Relaxed structures from a DFT study of interstitial H near the interface of SiO2 on GaN(1-100)

They can include metastable forms and reference structures, such as a clean host or a free molecule. Learned potentials proposed many of the starting structures, and made any amorphous part.

A periodic cell (Ga160H9N160O140Si70, charge -1), relaxed in HSE06:
539
Lattice="12.7344 10.3688 0 -12.7344 10.3688 0 -0.7418 0.9081 25.2844" pbc="T T T"
N -1.857 4.72 0.413
N -1.839 15.066 0.42
N -11.268 9.953 0.508
Ga -1.848 2.736 0.583
N 4.591 4.86 0.623
Ga 1.393 8.037 0.611
N 1.463 10.029 0.608
Ga -1.828 13.094 0.601
N 4.571 15.2 0.628
Ga 1.39 18.381 0.578
Ga 1.411 2.785 0.684
N -5.027 4.612 0.701
N 1.396 4.753 0.664
Ga -1.808 7.932 0.662
Ga -5.011 8.022 0.71
Ga 7.749 8.021 0.71
N -1.885 9.887 0.654
N 10.871 9.903 0.661
Ga 1.405 13.155 0.696
N -5.016 14.981 0.701
N 1.395 15.102 0.679
Ga -1.788 18.325 0.669
Ga -8.21 8.084 0.82
Ga 4.556 8.055 0.813
N -8.152 10.033 0.844
N 4.624 10.01 0.838
Ga 4.592 13.244 0.806
Ga -8.115 13.264 0.786
N -5.047 9.989 0.92
N 7.704 9.987 0.916
Ga -4.994 13.063 0.946
Ga 7.727 13.063 0.942
N -0.261 2.243 1.546
Ga -3.402 5.365 1.548
Ga -0.253 5.413 1.47
Ga -0.216 10.6 1.502
Ga -3.391 15.735 1.549
Ga -0.252 15.783 1.478
Ga -0.1 0.272 1.566
Ga 2.971 5.467 1.592
N -3.399 7.314 1.634
N -0.187 7.373 1.589
N -0.223 12.548 1.579
Ga 2.968 15.839 1.601
N -3.385 17.68 1.637
N -0.183 17.722 1.592
Ga -6.572 5.43 1.653
Ga 6.176 5.429 1.657
N -6.589 7.371 1.692
N 2.922 7.417 1.672
N 6.165 7.372 1.695
Ga -3.395 10.577 1.729
Ga 2.988 10.644 1.698
Ga 9.37 10.579 1.727
Ga -9.871 10.689 1.748
N -3.324 12.521 1.732
N 9.392 12.527 1.726
N 2.983 12.593 1.69
N -9.703 12.669 1.654
N 2.911 17.767 1.677
Ga -6.619 10.637 1.839
Ga 6.153 10.633 1.842
N -6.606 12.579 1.833
N 6.109 12.571 1.836
H -11.358 11.277 2.5
Ga -0.212 2.819 3.406
N -3.387 4.773 3.421
N -0.231 4.792 3.354
N 2.974 4.819 3.439
Ga -0.203 7.998 3.425
N -0.206 9.965 3.38
Ga -0.224 13.182 3.42
N -3.389 15.135 3.42
N -0.232 15.14 3.357
N 2.974 15.164 3.442
Ga -0.214 18.346 3.433
N -0.281 20.271 3.422
Ga -3.358 2.816 3.52
Ga 2.961 2.853 3.49
Ga -6.579 7.996 3.529
Ga -3.385 7.968 3.471
Ga 2.942 8.015 3.502
Ga 6.16 7.997 3.53
Ga 9.351 7.968 3.474
N -9.698 9.914 3.546
N -3.377 9.926 3.531
N 9.332 9.925 3.533
N 2.965 9.975 3.504
Ga -3.364 13.184 3.524
Ga 2.968 13.213 3.508
N -6.58 15.169 3.497
N 6.155 15.162 3.493
Ga 2.951 18.368 3.51
N -6.569 9.945 3.615
N 6.143 9.947 3.616
Ga -6.589 13.215 3.606
Ga 6.151 13.215 3.608
Ga -1.788 5.415 4.345
Ga 1.353 5.421 4.343
Ga -11.376 10.64 4.256
Ga 1.352 15.785 4.343
N -1.771 2.173 4.41
N 1.359 2.25 4.417
Ga -4.966 5.417 4.39
Ga 4.547 5.439 4.402
N -8.181 7.36 4.438
N -4.97 7.361 4.425
N -1.778 7.367 4.392
N 1.356 7.378 4.416
N 4.54 7.386 4.43
N 7.76 7.361 4.428
Ga -1.77 10.586 4.383
Ga 1.353 10.609 4.374
Ga 10.945 10.574 4.395
N -1.773 12.543 4.416
N 1.357 12.564 4.384
Ga -4.966 15.786 4.392
Ga -1.794 15.772 4.352
Ga 4.552 15.797 4.406
N -1.792 17.71 4.403
N 1.355 17.724 4.416
Ga -8.179 10.599 4.469
Ga -4.961 10.593 4.454
Ga 4.538 10.611 4.461
Ga 7.765 10.594 4.456
N -8.197 12.564 4.458
N -4.958 12.553 4.452
N 4.538 12.565 4.463
N 7.774 12.554 4.451
Ga -1.79 2.823 6.231
Ga 1.364 2.845 6.231
N -4.973 4.782 6.235
N -1.797 4.784 6.202
N 1.364 4.806 6.206
N 4.56 4.794 6.243
Ga -1.78 8.005 6.233
N -11.367 9.986 6.181
N -1.782 9.959 6.228
N 1.368 9.968 6.218
N 10.939 9.957 6.242
Ga -1.793 13.191 6.24
Ga 1.363 13.197 6.22
N -1.797 15.145 6.208
N 1.364 15.149 6.198
N -4.971 15.15 6.236
N 4.559 15.155 6.247
Ga -1.78 18.372 6.234
Ga 1.37 18.404 6.232
Ga -8.188 8.014 6.266
Ga -4.977 8.006 6.258
Ga 1.37 8.011 6.25
Ga 4.546 8.014 6.268
Ga 7.759 8.006 6.26
N -8.177 9.963 6.293
N -4.972 9.958 6.281
N 4.545 9.965 6.279
N 7.756 9.958 6.283
Ga -8.185 13.205 6.268
Ga -4.968 13.196 6.271
Ga 4.552 13.204 6.276
Ga 7.767 13.196 6.271
Ga -0.218 5.426 7.148
Ga 2.953 5.432 7.14
Ga -9.798 10.606 7.14
Ga -0.214 15.795 7.143
Ga 2.949 15.802 7.134
Ga -0.195 20.971 7.135
N -0.218 2.193 7.163
Ga -3.377 5.417 7.151
N -6.585 7.373 7.172
N -3.368 7.369 7.159
N -0.201 7.379 7.207
N 2.954 7.386 7.206
N 6.148 7.375 7.171
Ga -6.581 10.605 7.167
Ga -3.37 10.601 7.157
Ga -0.206 10.599 7.158
Ga 2.947 10.604 7.163
Ga 6.15 10.603 7.163
Ga 9.361 10.602 7.162
N -9.781 12.566 7.154
N -6.571 12.563 7.167
N -3.377 12.557 7.186
N -0.214 12.553 7.159
N 2.95 12.558 7.15
N 6.163 12.561 7.168
N 9.357 12.56 7.184
Ga -6.57 15.792 7.15
Ga -3.377 15.786 7.154
Ga 6.165 15.793 7.151
N -3.371 17.736 7.162
N -0.196 17.746 7.2
N 2.948 17.753 7.198
Ga -0.225 2.832 8.979
N -3.381 4.783 8.998
N -0.221 4.792 8.995
N 2.956 4.794 8.976
Ga -6.591 8.014 9.004
Ga -3.363 8.013 8.985
Ga 6.143 8.012 9.005
N -9.78 9.971 8.984
N -6.585 9.964 8.991
N -3.379 9.969 8.992
N -0.204 9.963 8.993
N 2.955 9.968 8.995
N 6.144 9.963 8.988
N 9.35 9.97 8.996
Ga -9.772 13.202 8.968
Ga -6.569 13.207 8.99
Ga -3.391 13.2 9.02
Ga -0.223 13.203 8.979
Ga 2.96 13.204 8.966
Ga 6.166 13.207 8.991
Ga 9.344 13.2 9.018
N -6.563 15.161 8.995
N -3.381 15.15 9
N -0.22 15.16 8.991
N 2.954 15.162 8.971
N 6.171 15.16 8.994
Ga -3.364 18.383 8.986
Ga -0.179 18.386 9.046
Ga 2.954 18.395 9.047
N -0.204 20.334 8.983
Ga -0.181 8.014 9.055
Ga 2.956 8.022 9.057
N -1.801 2.199 9.942
N 1.369 2.178 9.862
Ga -4.965 5.404 9.932
Ga -1.805 5.411 9.949
Ga 4.559 5.438 9.874
Ga 1.371 5.452 9.906
N -4.969 7.357 9.861
N 7.765 7.357 9.862
Ga -11.356 10.58 9.925
Ga -8.187 10.591 9.899
Ga -4.995 10.622 9.873
Ga -1.788 10.607 9.907
Ga 1.378 10.58 9.934
Ga 4.55 10.592 9.906
Ga 7.737 10.622 9.873
Ga 10.949 10.607 9.9
N 1.369 12.545 9.861
N -8.167 12.553 9.869
N -1.799 12.568 9.941
N 4.565 12.553 9.867
Ga -4.965 15.773 9.934
Ga -1.804 15.781 9.947
Ga 1.37 15.824 9.903
Ga 4.557 15.808 9.87
N -1.779 17.735 9.948
N -8.186 7.39 9.977
N -1.781 7.366 9.952
N 4.55 7.389 9.981
N -4.993 12.579 9.953
N 7.741 12.579 9.952
N 1.4 7.398 10.08
N 1.4 17.767 10.076
Ga 1.376 2.869 11.635
Ga -4.961 8.035 11.641
Ga 7.773 8.034 11.643
Ga 1.376 13.24 11.635
N 1.362 4.833 11.718
N 4.563 4.801 11.679
N -8.203 9.958 11.723
N -5.011 9.979 11.673
N -1.785 9.953 11.724
N 4.532 9.958 11.727
N 7.721 9.978 11.673
N 10.95 9.953 11.72
Ga -8.18 13.213 11.664
Ga 4.554 13.214 11.663
N 1.361 15.202 11.714
N 4.561 15.171 11.675
Ga -1.793 2.847 11.775
N -4.946 4.775 11.797
N -1.828 4.796 11.804
Ga -8.16 8.023 11.838
Ga -1.777 8.005 11.77
Ga 4.577 8.023 11.842
N -11.349 9.932 11.753
N 1.385 9.931 11.759
Ga -5.02 13.201 11.811
Ga -1.793 13.217 11.774
Ga 7.715 13.201 11.811
N -4.946 15.144 11.798
N -1.828 15.165 11.803
Ga -1.776 18.374 11.767
Ga 1.41 8.011 12.01
Ga 1.41 18.381 12.004
N -9.784 12.596 12.516
N 2.95 12.596 12.515
N -0.164 2.146 12.613
N -6.484 7.332 12.604
N 6.252 7.332 12.608
N -3.413 7.423 12.646
Ga -3.409 10.582 12.588
Ga 9.327 10.581 12.585
N -3.395 12.515 12.638
N -0.164 12.516 12.612
N 9.338 12.514 12.638
Ga -6.587 15.743 12.649
Ga 6.146 15.744 12.646
Ga 2.984 15.778 12.649
N -3.412 17.791 12.645
Ga -0.213 5.368 12.747
Ga 2.985 5.408 12.652
Ga -6.601 10.544 12.658
Ga -0.202 10.546 12.689
Ga 6.134 10.544 12.662
Ga -9.775 10.614 12.709
Ga 2.96 10.614 12.713
N -6.641 12.507 12.723
N 6.092 12.508 12.723
Ga -0.213 15.738 12.744
Ga -0.201 20.914 12.684
Ga -3.391 5.442 12.807
Ga -3.391 15.81 12.81
N -0.242 7.323 12.906
N -0.242 17.693 12.902
N 3.104 7.367 13.101
N 3.104 17.735 13.1
H -3.366 12.785 13.621
H 9.367 12.782 13.621
O 2.884 14.813 14.149
Si 0.04 2.761 14.241
O -0.183 4.34 14.248
O 2.886 4.443 14.152
Si -6.36 7.965 14.247
Si 6.376 7.965 14.25
Si -3.517 8.182 14.249
O -6.638 9.534 14.18
O 6.098 9.534 14.183
O -3.572 9.774 14.185
O 9.164 9.774 14.182
H -9.853 10.282 14.192
H 2.882 10.284 14.196
Si 0.039 13.133 14.239
Si -9.84 13.228 14.157
Si 2.893 13.229 14.155
O -0.183 14.712 14.245
O -6.747 14.773 14.177
O 5.984 14.774 14.174
Si -3.515 18.551 14.248
O -0.229 9.615 14.264
Si -6.979 13.204 14.326
Si 5.753 13.206 14.325
O -0.228 19.983 14.26
Si -0.586 8.079 14.508
Si -0.584 18.447 14.505
O -3.268 5.057 14.588
O -3.277 15.421 14.594
O 1.509 2.299 14.778
O -8.462 12.719 14.814
O 1.508 12.67 14.777
O 4.27 12.72 14.813
O -7.52 7.076 14.938
O 5.214 7.078 14.94
Si 3.638 7.482 14.877
O -4.905 7.604 14.883
O 7.832 7.605 14.884
O -2.13 7.759 14.933
Si 3.638 17.847 14.877
O -2.128 18.127 14.931
O -1.08 1.935 15.056
O -1.082 12.309 15.056
O -6.071 12.528 15.442
O 6.659 12.531 15.445
O -9.04 8.913 15.672
O 3.694 8.915 15.674
O 2.852 6.452 15.835
O 0.159 7.392 15.756
O 2.856 16.816 15.838
O 0.161 17.758 15.751
Si -3.378 4.73 16.156
Si -3.382 15.098 16.163
O -4.841 4.157 16.492
O -4.84 14.518 16.509
Si -1.369 2.315 16.595
O -2.358 3.557 16.588
Si -1.367 12.688 16.596
O -2.353 13.932 16.595
Si -5.47 13.087 16.827
Si 7.267 13.097 16.823
O -4.485 11.873 17.149
O 8.251 11.883 17.148
O 0.026 2.747 17.265
O -3.13 5.884 17.257
Si -8.835 9.165 17.277
Si 3.898 9.166 17.279
O 0.032 13.111 17.266
O -3.138 16.257 17.261
Si 0.096 7.591 17.374
O -1.958 11.426 17.406
O 10.774 11.424 17.407
Si 0.097 17.96 17.369
Si 2.787 6.42 17.465
Si 2.788 16.788 17.469
O 0.398 9.165 17.584
O -9.94 10.295 17.632
O 2.792 10.294 17.636
O 0.4 19.535 17.573
O 1.247 6.593 17.923
O 1.247 16.962 17.922
O -9.103 7.712 17.952
O 3.631 7.711 17.954
O -7.452 9.632 18
O 5.282 9.634 18
O 3.418 5.103 18.145
O -6.44 13.338 18.075
O 6.308 13.362 18.076
O -1.25 7.288 18.186
Si -3.368 11.469 18.197
Si 9.364 11.473 18.2
O 3.417 15.473 18.158
O -1.251 17.657 18.181
Si -11.291 9.994 18.47
Si 1.444 9.993 18.478
Si -2.618 6.552 18.629
Si -2.618 16.926 18.631
Si 0.437 2.516 18.808
O -3.698 10.044 18.796
O 9.023 10.05 18.798
Si 0.438 12.883 18.81
O -11.916 11.344 19.042
O 1.654 3.469 19.114
O -3.788 7.537 19.137
O 0.82 11.344 19.052
O 1.651 13.839 19.123
O -3.784 17.912 19.144
Si 3.104 4.049 19.344
O -3.311 12.621 19.332
O 9.427 12.625 19.332
Si 3.109 14.403 19.344
O -8.574 13.213 19.405
O 4.158 13.188 19.371
Si -6.994 12.945 19.53
Si 5.742 12.949 19.52
Si -7.108 9.857 19.597
Si 5.63 9.868 19.594
O 1.85 9.017 19.672
O 1.846 19.388 19.665
O -0.772 2.945 19.764
Si -4.175 8.925 19.838
Si 8.555 8.931 19.844
O -6.706 11.399 19.835
O 6.053 11.407 19.819
O -0.775 13.313 19.761
O -2.304 5.623 19.939
O -2.302 15.994 19.94
O -5.789 9.004 20.037
O 6.939 9.003 20.039
Si -2.126 2.405 20.433
Si -2.129 12.776 20.431
O -8.42 9.559 20.517
O 4.312 9.602 20.516
O -6.327 13.791 20.743
O 6.381 13.798 20.746
O 3.11 4.723 20.799
Si -9.814 8.765 20.822
Si 2.926 8.801 20.837
O 3.145 15.042 20.815
O 3.352 7.269 20.919
O 3.327 17.592 20.862
O -1.833 11.294 20.96
O 10.901 11.29 20.957
O -4.568 5.326 21.157
O 5.483 5.814 21.22
O -3.309 9.122 21.207
O 9.413 9.134 21.215
O -4.564 15.703 21.165
O 5.485 16.2 21.233
Si -2.967 5.093 21.33
Si -2.963 15.465 21.333
O -2.626 3.515 21.484
Si 3.889 5.909 21.531
O -2.629 13.884 21.483
Si 3.886 16.265 21.526
Si -6.036 15.159 21.55
Si 6.693 15.163 21.552
O -0.676 9.001 21.779
Si -2.019 9.927 21.797
O -0.693 19.344 21.764
Si -2.018 20.295 21.801
O -10.675 9.095 22.132
O 2.059 9.167 22.137
O -2.395 5.781 22.712
O -2.379 16.143 22.715
Si 0.583 9.3 22.794
Si 0.578 19.628 22.773
O 3.492 5.818 23.105
O -12.387 10.855 23.053
O 0.318 10.882 23.123
O 3.476 16.195 23.098
O -6.031 15.049 23.171
O 6.705 15.051 23.172
O -2.211 10.439 23.308
O 10.538 10.442 23.312
O -4.526 11.032 23.846
O 8.217 11.034 23.845
O -10.084 11.27 23.806
O -4.474 6.614 23.943
O -7.308 11.072 23.913
O 5.431 11.066 23.903
O 2.632 11.254 23.86
O -4.457 16.965 23.947
Si -2.87 6.478 24.11
O -7.111 6.817 24.131
O 5.644 6.825 24.121
Si -2.853 16.839 24.115
O 0.536 18.75 24.122
O 0.557 8.437 24.152
Si -11.629 11.621 24.233
Si -5.84 5.859 24.259
Si -2.996 11.402 24.299
Si 9.752 11.403 24.311
Si 1.1 11.655 24.274
Si -5.829 16.223 24.257
O -2.68 2.607 24.358
O 0.784 2.813 24.374
Si 4.054 6.641 24.368
O -2.308 7.938 24.371
O -2.646 12.962 24.375
O 0.793 13.216 24.376
Si 4.033 17.002 24.375
O -2.306 18.298 24.388
O -9.256 8.109 24.538
O 3.499 8.121 24.516
H -5.7 8.726 24.482
H 7.045 8.725 24.482
Si -8.713 11.674 24.519
Si 4.035 11.665 24.514
O -8.634 13.268 24.537
Si -5.878 11.537 24.562
Si 6.867 11.532 24.558
O 4.07 13.258 24.55
O -5.757 13.108 24.667
O 6.938 13.105 24.665
H 0.685 6.004 24.987
H 0.684 16.348 25
